Computed values

Ta₅MoN₆ (P-31m) | LDA | density of states within about 0.4 eV of the Fermi energy 0.300 states/eV per atom
Bi5SbAs6 (Cm) | LDA | density of states within about 0.4 eV of the Fermi energy 0.201 states/eV per atom
Si₈GeCSn₆ (Cm) | r2SCAN | density of states within about 0.4 eV of the Fermi energy 0.179 states/eV per atom
Ga₂ScB₃P₆ (P3m1) | vdW-DF-C09 | density of states within about 0.4 eV of the Fermi energy 0.315 states/eV per atom
HfZr₂N₃ (C2/m) | PBE | density of states within about 0.4 eV of the Fermi energy 0.294 states/eV per atom
Na2IrO3 (C2/m) | LDA | density of states within about 0.4 eV of the Fermi energy 0.603 states/eV per atom | near-EF spin polarization -2.14 % | largest on-site spin moment 0.043 μ_B [experimental value: ordered moment = 0.22 μB (for Ir, zigzag order, neutron diffraction)]
InSb-IV (Cmcm), +1.6% uniaxial strain along [001] | PBEsol | density of states within about 0.4 eV of the Fermi energy 0.379 states/eV per atom | elastic strain energy 1.482 meV/atom | uniaxial stress (+ tensile, − compressive) 0.924 GPa
Ti₄Mo₄C₅ (Cm) | r2SCAN | density of states within about 0.4 eV of the Fermi energy 0.493 states/eV per atom
WVO₄ (Cmmm), ferromagnetic (010) sheets with alternating magnetization | PBEsol | density of states within about 0.4 eV of the Fermi energy 0.574 states/eV per atom | largest on-site spin moment 1.454 μ_B
LaMn₂Ge₂ (I4/mmm), treated as non-magnetic | revPBE | density of states within about 0.4 eV of the Fermi energy 1.394 states/eV per atom
Ga₄Al₂N₅As (P3m1) | PBE | density of states within about 0.4 eV of the Fermi energy 0.102 states/eV per atom
ordered Si₃.₅Ge₀.₅C₃ (R3m), at a pressure of 3 GPa | GFN1-xTB (tight binding) | density of states within about 0.4 eV of the Fermi energy 0.170 states/eV per atom